Computed values

Calculations on LiMnAs [#93] with DFT (r2SCAN) yield a maximal altermagnetic spin-splitting energy of 0.25 eV, an average AM spin splitting of 0.042 eV and an E(lowest non-altermagnetic order) − E(lowest altermagnetic order) of 19.8 meV per magnetic atom.